Computed values

According to optPBE-vdW, orthorhombic SrZrO₃ (Imma, No. 74) has a calculated electronic band gap of 3.61 eV. At the DFT-HSE06 level, SrNiZn2 (R3m) (on the lattice of SrNiCu2) shows a calculated electronic band gap of 0.00 eV. According to HSEsol, tetragonal Ga₄BSb₅ (I4̄m2, No. 119) has a calculated electronic band gap of 0.45 eV. At the PBEsol+D3 level, BBr3 (P63/m) (at 1 GPa) shows a calculated electronic band gap of 3.26 eV. According to DFT (LDA), monoclinic Sr₃NF₃ (P2₁/m, No. 11) has a calculated electronic band gap of 1.34 eV. At the MN12-SX level, tetragonal SiS₂ (I4̄2d, No. 122) shows a calculated electronic band gap of 4.15 eV. At the DFT-HSE06 level, rhombohedral Sb₃Se₂ (R3̄m, No. 166) shows a calculated electronic band gap of 0.00 eV. At the DFT-PBEsol level, Cs2CoCl5F (I4mm) shows a calculated electronic band gap of 0.00 eV.